Calculated properties

Within r2SCAN+rVV10, CoTiTe2 [Cmce] is found to have an average QTAIM charge of Co of -0.25 e, an average QTAIM charge of Ti of 1.38 e and an average QTAIM charge of Te of -0.57 e.
Within r2SCAN meta-GGA, rhombohedral ZrTa2Ir2Ga2 intermetallic [R-3m] is found to have an average QTAIM charge of Zr of 1.41 e, an average QTAIM charge of Ta of 1.46 e, an average QTAIM charge of Ir of -1.92 e and an average QTAIM charge of Ga of -0.25 e.
orthorhombic Sr3Ca4 intermetallic [Immm] was studied in r2SCAN meta-GGA, where its average QTAIM charge of Sr equals 0.77 e and its average QTAIM charge of Ca equals -0.58 e.
YV2Fe10 [Immm] was studied in r2SCAN meta-GGA, where its Y 4d contribution to N(EF) in states per eV per Y atom equals 0.29, its V 3d contribution to N(EF) in states per eV per V atom equals 0.55 and its Fe 3d contribution to N(EF) in states per eV per Fe atom equals 0.43.
CaNi4GeP2 [P4/mmm] was studied in r2SCAN meta-GGA, where its intraband plasma frequency equals 4.35 eV, its rms band velocity at the Fermi level equals 4.33 ×10⁵ m/s, its figure of merit ρ0λ equals 11.5 ×10⁻¹⁶ Ω m², its plasma frequency along the direction where it is lowest equals 3.33 eV, its maximum plasma frequency equals 4.79 eV and its ρλ along the most favorable axis equals 9.62 ×10⁻¹⁶ Ω m².
Within r2SCAN meta-GGA, orthorhombic BaMg2Ga6 intermetallic [Immm] is found to have a lightness in the CIE L*a*b* color space of 83, a CIE a* of -2, a CIELAB yellow-blue coordinate b* of 1 and a CIELAB chroma of 2.
Ni5GaSi [P4/mmm] was studied in r2SCAN meta-GGA, where its cell volume per atom equals 11.5 Å^3/atom.
Within r2SCAN+U+rVV10, Tl2MoBr4Cl2 [C2/m] is found to have a ΔEf of -0.96 eV atom⁻¹.
TaIr2 [Cmmm] was studied in r2SCAN meta-GGA, where its elastic stiffness constant C11 equals 488 GPa, its elastic stiffness constant C12 equals 237 GPa, its elastic stiffness constant C13 equals 241 GPa, its elastic stiffness constant C22 equals 510 GPa, its elastic stiffness constant C23 equals 208 GPa and its elastic stiffness constant C33 equals 545 GPa.
tetragonal Ti2MoGa intermetallic [P4/mmm] was studied in r2SCAN meta-GGA, where its elastic stiffness constant C11 equals 249 GPa, its elastic stiffness constant C12 equals 116 GPa, its elastic stiffness constant C13 equals 100 GPa, its elastic stiffness constant C33 equals 229 GPa, its elastic stiffness constant C44 equals 53.9 GPa and its elastic stiffness constant C66 equals 66.4 GPa.
Within r2SCAN meta-GGA, orthorhombic Al3Au2RhZr2Hf [Amm2] is found to have an intraband plasma frequency of 2.84 eV, an rms band velocity at the Fermi level of 3.76 ×10⁵ m/s, a figure of merit ρ0λ of 25.5 ×10⁻¹⁶ Ω m², a plasma frequency along the direction where it is lowest of 2.05 eV, a maximum plasma frequency of 3.93 eV and a ρλ along the most favorable axis of 12.5 ×10⁻¹⁶ Ω m².
Within r2SCAN meta-GGA, orthorhombic Sc2ZrPd5 intermetallic [Pbam] is found to have an average QTAIM charge of Sc of 1.63 e, an average QTAIM charge of Zr of 1.71 e and an average QTAIM charge of Pd of -0.99 e.
Within r2SCAN+U, rhombohedral strontium manganese oxide (Sr3Mn2O8) [R-3m] is found to have an E above hull of 30 meV per atom and a volumetric mass density of 4.66 g/cm^3.
orthorhombic yttrium magnesium oxide (YMgO) [Cmce] was studied in r2SCAN meta-GGA, where its average QTAIM charge of Y equals 1.97 e, its average QTAIM charge of Mg equals -0.50 e and its average QTAIM charge of O equals -1.48 e.
Within r2SCAN meta-GGA, monoclinic strontium ruthenium oxide (Sr3RuO6) [P21/c] is found to have a cell volume per atom of 14.6 Å^3/atom.
Within r2SCAN meta-GGA, orthorhombic ordered ScIn0.5Al2.5 [Amm2] is found to have an intraband plasma frequency of 4.86 eV, an rms band velocity at the Fermi level of 5.96 ×10⁵ m/s, a figure of merit ρ0λ of 13.0 ×10⁻¹⁶ Ω m², a plasma frequency along the direction where it is lowest of 4.63 eV, a maximum plasma frequency of 5.14 eV and a ρλ along the most favorable axis of 11.9 ×10⁻¹⁶ Ω m².